{"compound": "osmium (Os)", "space_group": "P6_3/mmc, hexagonal", "system": "neutral osmium vacancy", "method": "PBEsol on rescaled r2SCAN geometries", "remark": "not checked against measurements", "ΔE_f [eV]": 3.5}
{"compound": "Pd5B2", "space_group": "C2/c, monoclinic", "system": "r2SCAN structure, axes b < c < a", "method": "r2SCAN", "Fermi velocity averaged over the Fermi surface [×10⁵ m/s]": 5.54}
{"compound": "In-Ga-Zn oxide (amorphous, 4:1:1 metal atomic ratio)", "system": "Ga atom (bonded to 4 O; to 6 O without the defect; 2.14 Å from the defect) at an O vacancy holding one H (charge +1; as H on metal; the missing O was bonded to 2 In, 1 Ga and 1 Zn; nearest metals In at 2.1 Å, Ga at 2.1 Å, In at 2.2 Å, Zn at 2.4 Å and Zn at 3.4 Å)", "method": "r2SCAN", "remark": "such values missed their lab check; a learned potential made the glass", "quadrupole interaction constant C_Q of the ⁷¹Ga nucleus [MHz]": -25.4, "η (EFG)": 0.45}
{"compound": "freestanding anatase (I41/amd) TiO2 (101) slab with 3 cation layers", "system": "bare", "method": "HSE06 on r2SCAN+rVV10 geometries", "remark": "not checked against measurements; the k-mesh can miss a band edge", "electron affinity E_vac − E_C (bulk E_C, avg. of both faces) [eV]": 4.83}
{"compound": "Rh(PF3)2* → Rh(PF3)* + PF3* on Rh(211)", "method": "harmonic transition-state theory on r2SCAN+rVV10//rev-vdW-DF2", "remark": "the same calculation in rev-vdW-DF2 missed its lab check on barriers; the saddle is mainly another motion than the bond's breaking; the slab's lower magnetic state isn't used", "log10(k_1/s⁻¹), forward step, T = 200 °C": 11.6, "log10(k_1/s⁻¹), forward step, T = 300 °C": 11.7, "log10(k_1/s⁻¹), forward step, T = 400 °C": 11.8, "base-10 logarithm of the per-site reverse rate constant in s⁻¹ at 300 °C and unit coverages": 10.5}
{"compound": "Si dangling bond (back-bonded to two Ge and one Si) near the HfO2/SiO2/Si0.75Ge0.25(001) interface with Si0.75Ge0.25 strained to Si", "system": "0.6 Å into the Si0.75Ge0.25 from interface 4, the lower (001) face of Si0.75Ge0.25 against SiO2, total charge 0, reaction: Si• + NH3 → Si-NH2 + H", "method": "r2SCAN+rVV10", "remark": "one path at one site in one model; the bonds that change differ from those named; the released atom ends up bonded, not free; not checked against measurements", "initial-state energy relative to the isolated neutral dangling bond and gas-phase NH3 [eV]": -0.34, "transition-state energy relative to the isolated neutral dangling bond and gas-phase NH3 [eV]": 0.90, "E_FS − E(DB⁰) − E(NH3, gas) [eV]": 0.48}
{"compound": "4H-SiC", "space_group": "P63mc", "system": "Cl on C's site next to interstitial O, 4H polytype, charge 0, spin 1/2, on the quasi-cubic site of C, about Cs symmetry, nucleus: Si with 3 C at 1.85 Å, 1 Cl at 2.21 Å and 2 Si at 2.59 Å, with the most spin", "method": "r2SCAN on HSE06 geometries", "N↑ − N↓ in the atom's Voronoi cell [electrons]": 0.337}
{"compound": "silicon (100)-(2×1) with a single fluorine on each dimer atom", "system": "etch step (*Ge)SiF3 + HF(g) → *GeH + SiF4(g) (HF breaking the last Si-Ge back bond; once the site has reacted with 2 F2; Ge in place of three of the site's Si neighbours), 1.18 nm² cell", "method": "rev-vdW-DF2//r2SCAN+rVV10", "remark": "not checked against measurements", "E_ads before reaction (negative = bound) [eV]": -0.37, "ΔE_r from isolated reactants to desorbed products [eV]": -1.16}